Calculated properties

We ran HSEsol on tetragonal Bi2 La2 O2 Ti1 Zn1 (P-4m2) and found that its DOS near EF (about ±0.4 eV) is 0.449 states/eV per atom.
When a neutral oxygen self-interstitial in tetragonal Hf1 O10 V2 W1 (P4) (28-atom cell, from the pure elements) is calculated with HSE06 (remark: doubtful: it includes the strain energy of another functional's geometry), the E_f is 0.65 eV.
When NbSe2 (P63/mmc) is calculated with r2SCAN+rVV10, the a is 3.477 Å and the lattice constant c is 25.10 Å. In experiments on NbSe2 (P63/mmc), a = 3.44, c = 25.24 Å (4H, phase reported at Nb excess x 0.05-0.17).
When tetragonal Al2 Au2 Dy1(100) (P4/nmm) (4.3 Å film) is calculated with BLYP+U+SOC (remark: doubtful: it includes the strain energy of another functional's geometry), the γ_surf is 0.69 J m-2.
We ran revPBE0 on beryllium incorporated on the carbon sublattice in cubic C2 N4 Si1 (Pn-3m) (1 in 16) (remark: doubtful: the step to a band edge, which was taken from another method's bands, may not hold here) and found that its theoretical largest spacing between adjacent energy levels near the Fermi level is 3.899 eV.
When orthorhombic Ca1 Ge1 Pd1 Sn1 (Cmc2_1) is calculated with LDA (remark: doubtful: it includes the strain energy of another functional's geometry), the heat of formation is -0.70 eV/atom.
When iron incorporated on the vanadium sublattice in scheelite-type YVO4 (1 in 4) is calculated with WC, the theoretical E_gap (HOMO-LUMO) is 0.355 eV.
When tetragonal Co1 Ir2 Ru1(110) (P4/mmm) (3.8 Å film) is calculated with r2SCAN, the DOS near EF (about ±0.2 eV) is 0.843 states/eV per atom, the degree of spin polarisation around EF is 10.01 % and the largest single-site spin moment (m_max) is 2.063 Bohr magnetons.
When antimony incorporated on the osmium sublattice in orthorhombic Br4 Os1 (Cmmm) (1 in 6) is calculated with rev-vdW-DF2, the substitution energy is -1.79 eV.
We ran rSCAN on C15 NbCr2 and found that its DOS near EF (about ±0.4 eV) is 1.057 states/eV per atom.
When LaBiO2Se (P21/m) is calculated with SevenNet-l3i5 (machine-learned potential), the min. optical phonon freq. at Γ (imag. as negative) is 54.90 1/cm.
When cobalt incorporated on the gold sublattice in beta-Ti3Au (25% Co) is calculated with r2SCAN, the a is 5.039 Å, the mean dopant-site bond length (CN = 12) is 2.754 Å and the atomic volume change ΔΩ/Ω0 is -2.666 %.
We ran r2SCAN on monoclinic Al2 Ga1 In5 N2 P6 (Cm) and found that its formation energy referenced to the R3m phases of Ga3AlNP3 and In3AlNP3 is -24.22 meV atom⁻¹.
We ran HSE06 on titanium incorporated on the chromium sublattice (site 1 of 2) in triclinic Cr3 Se4 (P-1) (1 in 12) (remark: doubtful: it includes the strain energy of another functional's geometry) and found that its substitution energy is -0.89 eV.
We ran optPBE-vdW on carbon incorporated on the silicon sublattice in trigonal Ge5 Si1 (P31m) (1 in 6) and found that its substitution energy is 1.77 eV.
When palladium incorporated on the gold sublattice in hexagonal Au1 Cu1 Zr1 (P-6m2) (16.7% Pd) is calculated with HSE06, the DOS near EF (about ±0.4 eV) is 0.579 states/eV per atom.